First-principles data

Formula & Space group & Theory & Result \\
\hline
K$_2$Al$_2$O(OH)$_6$ & Aea2, no. 41 & r²SCAN & H 1s orbital occupancy per atom 0.3; H 1s-band center vs. VBM (occupied states) -5.27 eV \\
GaRh5S8 & F-43m & r²SCAN & average Bader charge of Ga 1.22 e; average Bader charge of Rh 0.57 e; average Bader charge of S -0.51 e \\
Ca$_4$Sb$_2$N & I4/mmm, no. 139 & r2SCAN+rVV10 & shear modulus G 27.8 GPa; E-modulus 71.0 GPa; negative ratio of transverse to axial strain 0.27; mass density 3.85 g/cm3; bulk modulus of elasticity 52.4 GPa; universal anisotropy index (5G_V/G$_R$ + K$_V$/K$_R$ − 6) 0.75 \\
Ca2Pt4SnGe3 & P-4m2 & r²SCAN & volume-specific absorption cross-section σ$_{abs}$/V of a small sphere in H₂O (400–700 nm) 30 μm²/μm³; volume-specific absorption cross-section σ$_{abs}$/V of a small sphere in H₂O (700–1350 nm) 4.9 μm²/μm³ \\
Cu2AuPSe4 & I-42m & r²SCAN & Cu 3d orbital occupancy per atom 9.8; Cu 3d-band center vs. VBM (occupied states) -2.29 eV; Au 5d orbital occupancy per atom 9.7; Au 5d-band center vs. VBM (occupied states) -3.73 eV; P 3p orbital occupancy per atom 3.0; Se 4p orbital occupancy per atom 4.6 \\
CaCdFeF$_6$ & P4$_2$nm, no. 102 & r2SCAN+U & Cd 4d orbital occupancy per atom 10; Cd 4d-band center vs. VBM (occupied states) -7.87 eV; Fe 3d orbital occupancy per atom 6.1; Fe 3d-band center vs. VBM (occupied states) -3.29 eV; F 2p orbital occupancy per atom 5.8; F 2p-band center vs. VBM (occupied states) -4.98 eV \\
YAlSe$_3$ & Pm, no. 6 & r2SCAN+rVV10 & Y 4d orbital occupancy per atom 1.8; Al 3p orbital occupancy per atom 1.7; Se 4p orbital occupancy per atom 4.6; Se 4p-band center vs. VBM (occupied states) -1.99 eV \\
ZrNiGe & P2$_1$/m, no. 11 & r²SCAN & mean atomic volume 15.5 A^3/atom \\